Mg3Y2Au4 [P-3m1], (10-10) surface, 8.2 Å film; PET-OMAD-S (machine-learned potential) (remark: doubtful: the cells may differ in a second way, such as a distortion that only some of them made, so their differences needn't come from the stated change); surface energy 1.06 J/m²
Ni2Co3Ir(11-20) [P3m1], 5.1 Å film; r2SCAN (remark: doubtful: it includes the strain energy of another functional's geometry); surface energy 2.49 J/m²
Hf5Fe4Ga [P4/mmm], (101) surface, 9.2 Å film; PET-OMat-S (machine-learned potential); surface energy 2.17 J/m²
Ag2Al [C2/c], (001) surface, 11.5 Å film; PBEsol; surface energy 0.98 J/m²
Ti3HfP2(100) [I4mm], 7.2 Å film; HSE06 (remark: doubtful: it includes the strain energy of another functional's geometry); surface energy 2.16 J/m²
ScPd4Au5 [P-1], (001) surface, 12.1 Å film; MACE-MPA-0 (machine-learned potential); surface energy 1.12 J/m²
Zn2CdS3 [Cmc21], (110) surface, 5.8 Å film; r2SCAN; surface energy 0.51 J/m²
TaZrHf2Si2(110) [Fmm2], 8.9 Å film; r2SCAN; surface energy 2.42 J/m²
CuAg(101) [P4/nmm], 8.3 Å film; PET-OMAD-S (machine-learned potential); surface energy 1.43 J/m²
Cu2HgGeS3Te [Cm], (010) surface, 4.0 Å film; BEEF-vdW (remark: doubtful: it includes the strain energy of another functional's geometry); surface energy 0.33 J/m²
Ca4Ga2N [I41/amd], (101) surface, 9.3 Å film; HISS (remark: doubtful: it includes the strain energy of another functional's geometry); surface energy 0.73 J/m²
Mg2Sc2Co [I4/mmm], (101) surface, 12.3 Å film; PBEsol+SOC (remark: doubtful: it includes the strain energy of another functional's geometry); surface energy 1.22 J/m²
Rh4RuHf5(110) [P4/mmm], 7.0 Å film; PBEsol; surface energy 1.86 J/m²
GaCuZr(11-20) [P-6m2], 4.1 Å film; MACE-MPA-0 (machine-learned potential); surface energy 1.50 J/m²
Zr3PdZn2 [P4/mmm], (110) surface, 9.4 Å film; HISS (remark: doubtful: it includes the strain energy of another functional's geometry); surface energy 1.80 J/m²
Nb2Ti(101) [I4/mmm], 12.4 Å film; MACE-MPA-0 (machine-learned potential); surface energy 2.03 J/m²